compound  symmetry  functional  total magnetic moment per atom [μB per atom]
In2GeS  I-42d, no. 122  r2SCAN+rVV10  0.00